With hybrid DFT (HSE06), we obtain for nitrogen incorporated on the oxygen sublattice paired with germanium incorporated on the aluminum sublattice in α-Al2O3 [R-3c] (charge -1, spin 1/2, about C1 symmetry, nucleus: Al with 6 O at 1.84 to 2.00 Å, 3.42 Å from the atom with the most spin) (remark: this charge is never the stable one; the isotropic part lacks core polarization) a ²⁷Al isotropic hyperfine coupling constant of 13.2 MHz and an axial part b of the aluminum-27 hyperfine interaction (A∥ = A_iso + 2b) of 1.21 MHz. Calculations on gallium incorporated on the aluminum sublattice paired with calcium incorporated on the aluminum sublattice in wurtzite AlN (charge +1, spin 1, about C1 symmetry, nucleus: Al with 4 N at 1.85 to 1.93 Å, 1.93 Å from the atom with the most spin) with hybrid DFT (HSE06) (remark: the isotropic part lacks core polarization) yield a ²⁷Al isotropic hyperfine coupling constant of -11.4 MHz and an axial part b of the aluminum-27 hyperfine interaction (A∥ = A_iso + 2b) of 0.47 MHz.